Calculated properties

At the HSE06 hybrid DFT level, LiY2AuO2Te2 (No. 115) (+0.8% uniaxial strain along [100]) shows an average volume per atom of 19.8 Å3/atom.
At the r2SCANh level, InSb2O4Br (P4/mmm) shows a theoretical band gap E_g of 1.93 eV.
At the AM05 level, CrCu5 (No. 123) (remark: not the ground state; doubtful) shows a theoretical band gap E_g of 0.00 eV.
At the WC level, Rb2V2BrCl5 (No. 38) (remark: not the ground state; doubtful: it includes the strain energy of another functional's geometry) shows a ΔH_f of -1.52 eV/atom.
According to AM05, Sc2Co3Ir (No. 166) (remark: doubtful: it includes the strain energy of another functional's geometry) has a ΔH_f of -0.50 eV/atom.
At the SG4 level, Sc2GeSe (No. 12) shows a theoretical band gap E_g of 0.00 eV.
At the r2SCAN+SOC level, PtPd6Au (Fm-3m) shows a ΔH_f of -0.05 eV/atom.
According to rev-vdW-DF2, Zr3Pd4P4 (No. 121) has a theoretical band gap E_g of 0.00 eV.